Computed values

We ran r2SCAN on CuTa15Si6N24 [P-62m] and found that its formation energy is -1.2 eV per atom.